V [Im-3m] by HSE -> average DOS within approximately ±0.2 eV of the Fermi level 1.323 states/eV per atom, mean Fermi speed 5.204 10⁵ m/s
Y3CuZn2 [No. 123], (110) surface, 9.8 Å film by GGA-PBEsol -> average DOS within approximately ±0.2 eV of the Fermi level 0.955 states/eV per atom
Ba2PtAuAl4 [No. 38], (010) surface, 4.3 Å film by r²SCAN -> average DOS within approximately ±0.2 eV of the Fermi level 0.576 states/eV per atom
La3Ta2N6, thin film exposing the (101) face, about 12 Å thick by HSE -> average DOS within approximately ±0.2 eV of the Fermi level 0.118 states/eV per atom
W4Ir5Zn [No. 123] by r²SCAN -> average DOS within approximately ±0.2 eV of the Fermi level 0.402 states/eV per atom
Ba2Pd6CuP [No. 166], (11-20) surface, 6.8 Å film by r²SCAN -> average DOS within approximately ±0.2 eV of the Fermi level 0.481 states/eV per atom
ordered In0.8Al0.2P0.8Sb0.2 [No. 119], (100) surface, 6.3 Å film by GGA-PBEsol -> average DOS within approximately ±0.2 eV of the Fermi level 0.119 states/eV per atom
V2Fe3Si [No. 194], (10-10) surface, 4.0 Å film by GGA-PBEsol -> average DOS within approximately ±0.2 eV of the Fermi level 1.157 states/eV per atom, degree of spin polarisation around E_F -26.98 %, maximum atom-resolved spin moment 2.486 μ_B